Calculated properties

Ru2Ga3 in I4/mmm
functional: PBEsol
mean atomic volume: 14 A^3/atom

AlIn3GeO8 in Cm
functional: PBEsol
mean atomic volume: 12 A^3/atom

Ca3In3S3I2Cl in Cm
functional: r2SCAN+rVV10
mean atomic volume: 30 A^3/atom

Ti5V in P-62m
functional: r2SCAN+rVV10
mean atomic volume: 16 A^3/atom

FeCu4S4 in I-42m, P = 1.5 GPa
functional: PBEsol
mean atomic volume: 16 A^3/atom

SrCo2B2N in I4/mmm, P = 5 GPa
functional: r2SCAN+SOC
mean atomic volume: 11 A^3/atom

Hf2Zr3NbN6 in P-62m
functional: TM
mean atomic volume: 12 A^3/atom

AuPd in P-6m2
functional: HSE12
mean atomic volume: 16 A^3/atom

V4WOs in Cmmm
functional: PBEsol
mean atomic volume: 13 A^3/atom

TaPt in Pmma, +2% strain applied along the [001] axis
functional: OFR2
mean atomic volume: 16 A^3/atom

Ag2SbAlSe4 in I-4
functional: BEEF-vdW
mean atomic volume: 29 A^3/atom

CdSbO2F in P21/m, +0.5% biaxial strain in the (100) plane
functional: SevenNet-l3i5+D3(BJ) (machine-learned potential)
mean atomic volume: 16 A^3/atom

YVOSe2 in C2/m, P = 5 GPa
functional: MACE-MPA-0 (machine-learned potential)
mean atomic volume: 18 A^3/atom

BeHg3S4 in I-42m, -1% biaxial strain in the (001) plane
functional: PBEsol
mean atomic volume: 22 A^3/atom

Sc2S3 in Pnma
functional: HISS
mean atomic volume: 18 A^3/atom

Cu3AgBr4 in P-43m
functional: LDA
mean atomic volume: 23 A^3/atom